1. MgAg2Cd (space group No. 225), (110)-oriented single crystal, current direction [1-10], completely diffuse boundary scattering at the surfaces: r²SCAN + a Boltzmann size-effect model (remark: not checked against measurements; its bulk resistivity comes from a calculation that missed its lab check) thin-film resistivity at 295 K (5 nm thick) 10.8 μΩ cm, thin-film resistivity at 295 K (10 nm thick) 8.01 μΩ cm, thin-film resistivity at 295 K (20 nm thick) 6.30 μΩ cm
2. interstitial fluorine in amorphous gallium zinc oxide (Ga:Zn = 5:1), fluoride site at q = -1, F–Ga bond lengths 1.98 and 2.06 Å, Fermi level at the CBM, referenced to ½F2: HSE06 (relaxed in HSE06) (remark: a learned potential made the glass; not checked against measurements; one site in one model) formation energy (charge -1) -3.30 eV
3. an isolated pair of neutral Al and Cd atoms, lowest electronic state found, classical scattering by the repulsive part of the potential, by centre-of-mass energy: scalar-relativistic ωB97M-V (remark: not checked against measurements) momentum-transfer cross section (at 100 eV) 3.74 Å², momentum-transfer cross section (at 300 eV) 2.29 Å², momentum-transfer cross section (at 1000 eV) 1.14 Å², momentum-transfer cross section (at 3000 eV) 0.543 Å²
4. MoSi2 (space group No. 139), C11b structure, uniaxial tension along [111], all other stress components relaxed: r2SCAN true tensile stress (at 1% tensile strain) 4.85 GPa, true tensile stress (at 2.5% tensile strain) 11.6 GPa, true tensile stress (at 5% tensile strain) 21.2 GPa, true tensile stress (at 7.5% tensile strain) 28.4 GPa, true tensile stress (at 10% tensile strain) 33.8 GPa
5. hexagonal La2O3 (space group No. 164), Al at the La position (Al(La)), charge +1, spin 1/2, about Cs symmetry, nucleus: O with 5 La at 2.67 to 2.80 Å and 4 O at 2.96 to 3.01 Å, with the most spin: DD-PBE0 on HSE06 geometries isotropic ¹⁷O hyperfine coupling a -40.1 MHz, axial ¹⁷O hyperfine coupling b (A∥ = a + 2b) -125 MHz, quadrupole coupling eQVzz/h of ¹⁷O -15.6 MHz, net spin on the atom (in its Voronoi cell) 0.873 electrons
6. the gas-phase dissociative electron attachment e⁻ + TiCl(OH) → Ti(OH) + Cl⁻: B2GP-PLYP-D3(BJ)//ωB97X-D3(BJ) (remark: not checked against measurements; a ground state's spin is unsure) thermochemical threshold energy at 0 K 1.76 eV
7. amorphous SiO2 with 4.1 OH/nm², reaction Ru(tmm)(CO)3 → Ru(tmm)(CO)2* + CO (Ru(tmm)(CO)3 = tricarbonyl(trimethylenemethane)ruthenium) at a full inhibitor layer of butyltrihydroxysilane (bound by Si(nBu)(OH)3 + H* → SiC4H11O2* + H2O; 2.8 per nm²), A = 1.45 nm², P = 10 Pa: transition-state theory on rev-vdW-DF2//r²SCAN+rVV10 (remark: not checked against measurements; from a constrained structure, not a true saddle; one patch of a glass that a learned potential made; the slab has a lower form; with estimated vibrations) log10 of the rate constant of the reaction from the adsorbed state in s⁻¹ (250 °C) -22.0
8. gaseous TiCp(NH2)3, name: triamido(cyclopentadienyl)titanium: PBE0-D3(BJ)//ωB97X-D3(BJ) (remark: not checked against measurements) vertical ionization energy 8.06 eV, adiabatic ionization energy (the cation is rearranged) 7.57 eV, adiabatic electron affinity 0.25 eV, anion vertical detachment energy 0.78 eV
9. an isolated pair of neutral P and Tc atoms, lowest electronic state found, positive if the Tc end is positive: scalar-relativistic r²SCAN dipole moment (1.1 Å apart) 1.26 D, dipole moment (1.2 Å apart) 0.40 D, dipole moment (1.3 Å apart) -0.87 D, dipole moment (1.4 Å apart) -0.09 D, dipole moment (1.5 Å apart) 0.51 D, dipole moment (1.6 Å apart) 0.99 D
10. V single atom on pristine 1H-phase MoTe2 monolayer, free-standing, at the site where it adsorbs: r²SCAN+rVV10 (remark: this method missed its lab check) distance from the sheet's mid-plane 3.15 Å
11. incorporated water (one molecule, as H2O or two hydroxyls) in InGaZnO4 glass cooled at 3 K ps⁻¹, at a site beside a void where it rests at charge 0 as a whole molecule, with O bonded to Zn at 2.08 Å, Fermi level at the conduction band minimum, against water vapour: HISS (remark: a learned potential made the glass; not checked against measurements, and a related check on crystals missed; without dispersion; one site in one model) formation energy (charge 0) -0.18 eV
12. baddeleyite-type HfO2, P at the O position (P(O)), O site, CN = 3 (Hf), d_avg = 2.08 Å, M = 0 μB (q = +3), 1 μB (q = +2), metastable at q = +3: HISS (remark: it has rearranged away from the named sites; one charge is never the lowest (negative U); this method missed its lab check) transition level above valence band (+3/+2) 3.70 eV, transition level below conduction band (+3/+2) 2.87 eV
13. Si, C–Sb complex (C(Si)–Sb(Si)), charge 0, C3v symmetry, local vibrational mode: the only one, 2-fold degenerate: r2SCAN share of the mode's kinetic energy (on the defect's C) 0.80, share of the mode's kinetic energy (on a Si 1.94 Å from the defect's C, the highest in share of 3 such) 0.07, share of the mode's kinetic energy (on a Si 1.94 Å from the defect's C, the 2nd highest in share of 3 such) 0.07, share of the mode's kinetic energy (on a Si 1.94 Å from the defect's C, the 3rd highest in share of 3 such) 0.06
14. WO3 (space group No. 14), Ca at the W position (Ca(W)): HSE06 (remark: this charge state isn't settled) distance from the Ca atom to its nearest neighbour, O (charge -2) 2.15 Å, displacement of the Ca atom from the lattice site (charge -2) 0.20 Å, distance from the Ca atom to its nearest neighbour, O (charge -4) 2.16 Å, displacement of the Ca atom from the lattice site (charge -4) 0.10 Å
15. clean (111) surface of copper, C atom (bonded to H and 2 C; one of 5 alike) of intact adsorbed aniline, adsorbed at a surface density of 1.14 × 10¹⁴ per cm²: r²SCAN ΔSCF on r²SCAN+rVV10 geometries (remark: its lab check passed, but had no case like this) core-level C 1s binding energy (from the Fermi level, calibrated to one measured line) 284.61 eV
16. the reaction BH3* → BH2* + H* on Rh(111) precovered with 4.0 Cl per nm², 1.01 nm² cell: rev-vdW-DF2 B-H distance in the transition state (breaking bond) 1.97 Å, magnitude of the transition state's imaginary frequency (rigid slab) 219 cm-1, net Bader charge on the adsorbate in the transition state 0.13 e, zero-point correction to the forward barrier -0.05 eV